[r2SCAN+rVV10] polar orthorhombic (Pca21) Hf0.5Zr0.5O2 with Y on 6.25% of the cation sites, Sc on 6.25% of the cation sites and compensating vacancies on 3.12% of the O sites, stress-free, one quasi-random Hf14Zr14Y2Sc2O62 cell (remark: the polar phase is strongly distorted): mean static k value at fixed strain = 36.6, static relative permittivity εr along the long axis a at constant strain = 21.2, κ along b (static, fixed strain) = 31.4, ε33^S (static, polar axis c) = 57.1
[DFT-r2SCAN] amorphous In-Ga oxide (In:Ga = 2:1), Ga atom (bonded to 4 O; 2.51 Å from the defect) at an O vacancy holding one H (charge +1; as H on metal; the missing O was bonded to 1 In and 2 Ga; nearest metals Ga at 2.1 Å, Ga at 2.5 Å, In at 3.1 Å, Ga at 3.2 Å and Ga at 3.6 Å) (remark: not checked against measurements; a learned potential made the glass; without the cell's charged background, about 0.2 eV higher per unit of positive charge; with the core hole its sign may differ): initial-state ΔBE(Ga 1s) vs. the Ga mean in the defect-free film = 0.41 eV, Ga 1s binding energy shift without final-state effects, relative to the same atom in the absence of the defect = 0.46 eV
[rev-vdW-DF2 on r2SCAN+rVV10 geometries] single Ti atom on a free-standing 1H-MoS2 sheet one layer thick, with one S vacancy on its upper face, stretched 6% biaxially (remark: the same calculation in r2SCAN+rVV10 missed its lab check): binding energy at the global-minimum site with respect to the free atom, positive if bound = 6.15 eV, energy at the penetration transition state, referenced to the free atom = -4.94 eV, energy of the most strongly bound site measured from the adatom state on the pristine sheet = -2.84 eV, energy relative to an adatom on the pristine sheet at the transition state for passing through = -1.63 eV
[r2SCAN+rVV10] OH-terminated amorphous InGaZnO4 (6.9 OH nm⁻²), reaction aniline → NHPh* + H* (by N-H scission), lateral cell area: 1.16 nm² (remark: this method missed its lab check on barriers; one patch of a glass that a learned potential made; the slab has a lower form): barrier height measured from the adsorbed state = 0.56 eV, transition-state energy relative to the separated reactants = -0.72 eV
[DFT-r2SCAN] amorphous oxide with a metal composition of In:Ga:Zn = 4:2:3, In atom (bonded to 6 O; 3.67 Å from the defect) at interstitial H (charge -1; as H on metal; nearest metals Zn at 1.6 Å, In at 2.1 Å, In at 2.9 Å, In at 3.0 Å and In at 3.1 Å) (remark: not checked against measurements; a learned potential made the glass; usually not the lowest form at this charge; without the cell's charged background, about 0.2 eV higher per unit of positive charge; with the core hole its sign may differ): initial-state ΔBE(In 1s) vs. the In mean in the defect-free film = -0.24 eV, In 1s binding energy shift without final-state effects, relative to the same atom in the absence of the defect = 0.11 eV
[PBEsol on r2SCAN+rVV10 geometries] unsupported (111) nanosheet comprising 5 cationic layers of orthorhombic Pca21-ZrO2, bare slab, in-plane cell relaxed, areas taken before relaxation, polar axis [001] (remark: not checked against measurements): total energy of the corresponding bulk phase relative to the bulk m-phase (P21/c) = 52.3 meV per cation, vacuum-level shift on going from the negatively to the positively polarised face = -1.41 eV
[rev-vdW-DF2] Al adatom on free-standing 1H-TaS2 monolayer with a Ta monovacancy, adsorbed state, relaxed (remark: the same calculation in r2SCAN+rVV10 missed its lab check): distance from the sheet's mid-plane = 0.79 Å
[r2SCAN (VASP)] GaAs (space group F-43m), C on As's site at the extrinsic stacking fault on (111), charge -1: net atomic charge of C from Bader analysis, site nearest the fault plane = -1.3 e, d_min(C–Ga) at the site closest to the fault plane = 2.050 Å, C off-site displacement (site nearest the fault plane) = 0.00 Å, Bader charge of C far from the fault = -1.3 e, distance from C to its nearest Ga neighbor in the bulk-like region far from the fault = 2.051 Å, off-center displacement of C far from the fault = 0.00 Å
[r2SCAN+rVV10] La-doped wurtzite Al0.83Sc0.17N with La on 16.7% of cation sites, cell and ions relaxed to zero stress, single Al32Sc8La8N48 SQS cell: open-circuit longitudinal sound velocity along the c axis = 7.90 km s⁻¹
[RPBE on rescaled r2SCAN geometries] ruthenium aluminide (space group Pm-3m), freestanding (100) thin film (t = 0.75 nm), thickness 5 atomic layers, two Al-terminated surfaces, plus an ordered top-side O adlayer, areal density 5.6 at./nm², T = 300 K, I ∥ [011] (remark: not checked against measurements): ballistic conductance divided by width (Gb/W) = 5.46 G₀/nm, ballistic conductance normalised to cross-sectional area = 0.561 ×10¹⁵ S/m², ballistic conductance per unit area normalised by its bulk value = 0.422, σ/σ_bulk (same constant τ) = 0.326, ballistic conductance ratio G/G_clean (same crystallographic direction) = 1.21
[DD-PBE0] Cl occupying the oxygen site in amorphous 1:3:2 In-Ga-Zn oxide, O site, pre-defect bonds 1.84/1.85 Å to Ga and 1.99 Å to Zn, EF = EC, vs. ½Cl2 and ½O2 (remark: a learned potential made the glass; not checked against measurements; one site in one model): energy of formation for charge state +1 = 2.97 eV
[ωB97M-V//r2SCAN+rVV10] amorphous HfO2 with 6.7 OH per nm², full inhibitor layer of ethanethiol (bound by EtSH + OH* → C2H5S* + H2O), 1.19 nm² cell, 3.3 molecules per nm² (remark: r2SCAN+rVV10 missed its lab check on layers' densities and losses; one patch of a glass that a learned potential made): average ΔE of reaction per molecule = 0.02 eV, reaction energy of re-inserting the least stable molecule into the layer = 0.21 eV
[scalar-relativistic Hartree-Fock] an isolated pair of neutral S and Xe atoms, lowest electronic state found, head-on collision, by centre-of-mass energy (remark: not checked against measurements): turning-point distance for a collision energy of 1000 eV = 0.588 Å, turning-point distance for a collision energy of 3000 eV = 0.3933 Å
[HSE06 (relaxed in HSE06)] oxygen vacancy (V_O) in amorphous indium gallium zinc oxide with In:Ga:Zn = 4:1:1, Δμ = 0 relative to ½O2, EF = CBM, sample 4 with 174 atoms (remark: a learned potential made the glass; not checked against measurements; corrected for the glass's own relaxation): site-minimum formation energy, charge +2 = 1.01 eV
[PBE0-D3(BJ)/SMD//B3LYP-D4] Ge(GeH3)F2-H oxidation at the Ge-H bond (Ge cluster model, oxidant: H2O2, solvent: water), 3 extra explicit H2O, [etchant] = 1 M, multistep oxidation pathway (remark: this method missed its lab check; in ωB97M-V/SMD it lies below a neighboring minimum, so is no barrier from that side): relative Gibbs free energy of TS1 (Ge-O bond forming and 2 H transfers, 25 °C, separated reactants set to zero) = 42.7 kJ/mol
[RPBE on rescaled r2SCAN geometries] WSi2 (space group I4/mmm), free-standing 0.68 nm thick (110) film, 3 atomic layers, with 5.6 H atoms/nm² adsorbed in an ordered layer on the top face (remark: this method missed its lab check on elements' work functions): electron work function W, mean of the top and bottom sides = 4.67 eV
[DFT-PBEsol] Sc-doped wurtzite GaN with Sc on 33.3% of cation sites, (0001)-oriented film at +1% biaxial strain, single Ga32Sc16N48 special quasirandom structure, monodomain (remark: not checked against measurements): stress-form piezoelectric constant (e33) = 2.08 C/m², stress-form piezoelectric constant (e31) = -0.50 C/m², stress-form piezoelectric constant (e15) = -0.20 C/m², effective thin-film piezoelectric coefficient e31,f = -1.72 C/m²
[DFT-r2SCAN] amorphous In-Zn mixed oxide with a molar In-to-Zn ratio of 1:1, O atom (bonded to 2 In and 1 Zn; 3.73 Å from the defect) at an O vacancy holding one H (charge +1; as H on metal; the missing O was bonded to 4 In; nearest metals In at 2.1 Å, In at 2.2 Å, In at 2.2 Å, In at 2.4 Å and Zn at 3.5 Å) (remark: such values missed their lab check; a learned potential made the glass): oxygen-17 quadrupolar coupling C_Q = -3.37 MHz, asymmetry parameter η of the electric field gradient tensor = 0.81
[scalar-relativistic Hartree-Fock] isolated neutral Si–Sn diatomic system, zero of energy at infinitely separated atoms, lowest electronic state obtained (remark: not checked against measurements; the basis may hold a barely bound electron too tightly): interaction potential at an internuclear distance of 0.45 Å = 1779.0 eV
[ωB97M-V//ωB97X-D3(BJ)] NbCl2 → NbCl + Cl (gas phase) (remark: not checked against measurements): bond dissociation energy (BDE) at 0 K = 5.01 eV
[HSE06 on r2SCAN geometries] K interstitial in a-Nb2O5, charge state q = +1, arithmetic mean over cells (remark: not checked against measurements; a learned potential made the glass): diffusion barrier for 10 Å of travel starting at the global-minimum site = 2.49 eV
[PBE0-D3(BJ)] the gas-phase reaction PCl2(SMe) → PCl2 + SMe (remark: not checked against measurements): BDE at 298 K = 254.8 kJ/mol, ΔS of reaction at T = 298 K and p = 1 bar = 170 J/(mol K)
[r2SCAN+rVV10] amorphous SiOₓ with x = 1.75 (modelled as Si40O70), reaction Si-O + H2O → Si-OH + H-O of one molecule with one Si-O bond, at one 1.62 Å bond picked as typical, with the attacked Si bonded to 4 O, and the leaving O to 2 Si at an angle of 127° to the bond, in the product (remark: the glass is a bond-switching model): distance between the attacked Si and the leaving O = 2.82 Å, Si–O distance (attacked atom to the molecule's O) = 1.61 Å, O–H distance (O from the molecule, H the transferred atom) = 3.20 Å, r(leaving O···transferred H) = 0.98 Å
[optB88-vdW//rev-vdW-DF2] CH3CH(CH3)O on Si-terminated C54-TiSi2(111) (remark: the same calculation in rev-vdW-DF2 missed its lab check): ΔE_form with CH4, H2O and H2 gases as the energy reference = 0.88 eV